Calculated properties

| Compound | Space group | Case | observed | Method | Remark | Specific surface energy [J m-2] |
|---|---|---|---|---|---|---|
| vacancy-ordered double perovskite Cs2PtBr6(110) | Fm-3m | 11.7 Å slab | - | PET-OMAD-S (machine-learned potential) | - | 0.1 |
| Cu2NiSn(100) | Ama2 | 6.5 Å slab | - | DFT (PBE) | - | 1.0 |
| BaPtGe | P213 | (001) surface, 6.8 Å film | - | DFT (PBE) | - | 0.8 |
| γ-Ni(001) | - | 8.7 Å slab | Ni (Fm-3m): mean surface energy 1.94 J/m² (at melting point, in vacuum, zero creep) | DFT (PBE) | doubtful: it includes the strain energy of another functional's geometry | 2.2 |
| InGaS3(10-10) | R32 | 7.3 Å slab | - | DFT (PBEsol) | - | 0.1 |
| Pb3SeTe2 | P-3m1 | (11-20) surface, 6.8 Å film | - | PET-MAD-S 1.6 (machine-learned potential) | - | 0.5 |
| simple cubic Ge(111) | Pm-3m | 6.2 Å slab | Ge (Fd-3m): surface energy 1.1 J/m² ((111) face) | DFT (PBE) | doubtful: it includes the strain energy of another functional's geometry | 0.8 |
| TiSi2-type TiGe2(100) | - | 6.2 Å slab | - | MACE-MPA-0 (machine-learned potential) | - | 1.5 |
| NaCl-type ThS(110) | - | 6.0 Å slab | - | DFT (PBEsol) | - | 1.4 |
| Ca2PI(11-20) | R-3m | 12.9 Å slab | - | DFT-LDA | doubtful: it includes the strain energy of another functional's geometry | 0.8 |
| Li4CaN2(110) | I4_1/amd | 4.0 Å slab | - | PBE+D3 | doubtful: it includes the strain energy of another functional's geometry | 1.9 |
| IrCuAl2(110) | P4/mmm | 8.4 Å slab | - | DFT (PBE) | doubtful: it includes the strain energy of another functional's geometry | 1.5 |